Formula & Symmetry & Method & E_f [eV per atom] \\
\hline
iron sulfide Fe₃S₄ & P6₃/m & PET-OMat-S (machine-learned potential) & -0.33 \\